* In₆N₄PAs [No. 156], +2% biaxial strain in the (0001) plane: PET-OMAD-S (machine-learned potential) strain-induced change in total energy 7.049 meV/atom, mean in-plane stress σ∥ (positive = tensile) 2.962 GPa
* PbMg₂Cl₆ [No. 162], +3.38% shear strain between [1-100] and [11-20]: PET-OMAD-S (machine-learned potential) strain-induced change in total energy 1.336 meV/atom, stress in shear 0.513 GPa
* W₄BC [No. 13], +1.5% biaxial strain in the (100) plane: CHGNet 0.3.0 (machine-learned potential) strain-induced change in total energy 2.978 meV/atom, mean in-plane stress σ∥ (positive = tensile) 2.483 GPa
* IrRh₅Al₈ [No. 10], +0.75% biaxial strain in the (001) plane: PET-OMat-S (machine-learned potential) strain-induced change in total energy 1.348 meV/atom, mean in-plane stress σ∥ (positive = tensile) 1.865 GPa